Formula; Symmetry; System; Method; Remark; Result
HgSeWO₆; P4̄2₁m; -; PBE; doubtful: it includes the strain energy of another functional's geometry; E_form -1.16 eV per atom
Zr2SnPtSe8; -; sheet, +0.8% uniaxial strain along a shortest lattice vector; PET-OMat-S (machine-learned potential); -; "total energy per atom referenced to zero strain 0.326 meV per atom; uniaxial membrane stress (negative in compression) 0.327 N/m"
orthorhombic yttrium chromite; -; -; BLYP; not the ground state; magnetization M 0.60 μ_B/atom
ordered K₀.₂₅Li₁.₇₅O; P4̄3m; -; PBEsol; -; CBM effective mass 0.58 m₀
Pt₂Fe₃; P4/mmm; -; PBE; -; "mass density 13.64 g/cm³; mean distance to the closest neighbouring atom 2.623 Å; length of lattice vector a 2.751 Å; unit-cell edge length c 17.93 Å; ⟨d⟩ from the Pt site to its 12 NNs 2.711 Å"
β-tin-type InSb; I-4m2; -1% biaxial strain in the (001) plane; r²SCAN; -; perpendicular strain ε⊥ along the (001) normal 0.762 %
ordered PdNiSi₀.₅Ge₁.₅; Pm; -3% biaxial strain in the (001) plane, other dimensions held; PBE; -; "mean distance to the closest neighbouring atom 2.357 Å; minimum first-shell distance around Ni 2.251 Å; longest Ni bond length in the first coordination shell 2.945 Å"
MgZnSSe; P3m1; -1.5% biaxial strain in the (0001) plane; PET-OMAD-S (machine-learned potential); -; volume 22.0 Å3/atom
VW2; Fmmm; +0.8% biaxial strain in the (001) plane; PBEsol; -; "longest W bond length in the first coordination shell 3.154 Å; perpendicular strain ε⊥ along the (001) normal -0.712 %"
SnMnSe₃; R3; -; WC; -; magnetization M 0.70 μ_B/atom
matlockite-type BaFCl; P4/nmm; +2.4% biaxial strain in the (001) plane; GW (G0W0 from PBE); -; computed lowest direct bandgap 8.161 eV
Pt₂ThGe₂; P4/nmm; +1% biaxial strain in the (001) plane; r²SCAN; -; "length of lattice vector a 4.432 Å; unit-cell edge length c 9.780 Å; mass density 13.27 g/cm³; mean distance to the closest neighbouring atom 2.647 Å; minimum first-shell distance around Pt 2.454 Å; longest Pt bond length in the first coordination shell 2.557 Å"
ZnMg₂O₃; P6̄m2; +1% biaxial strain in the (0001) plane, other dimensions held; PBE; -; CBM effective mass 0.29 m₀
GaCoFeMn; F4̄3m; -; optB88-vdW; -; E_form -0.14 eV per atom
ordered Mg₀.₂₅Zn₀.₇₅O; P3m1; +0.8% biaxial strain in the (0001) plane; WC; -; CBM effective mass 0.19 m₀
BaPbZr2O6; P4/mmm; -; GLLB-SC; -; computed lowest direct bandgap 6.160 eV